PET-OMat-S (machine-learned potential) gives a neutral H interstitial in WMo (Cmme) (36-atom cell, Mo-rich) a formation energy of 0.47 eV.

RPBE predicts that the (11-20) facet of yttrium orthoaluminate (R-3c, no. 167) (d_slab = 5.3 Å) has a calculated band gap Eg of 4.12 eV.

PBEsol predicts that Fe5CoPt2Ni2 (Pmm2, no. 25) has an a-axis length of 2.598 Å, a length of lattice vector b of 3.559 Å and a c-axis length of 12.89 Å.

MACE-MPA-0+D3(BJ) (machine-learned potential) predicts that ordered InP0.4As0.4Sb0.2 (I-4m2, no. 119) has an E_f of -0.14 eV atom⁻¹.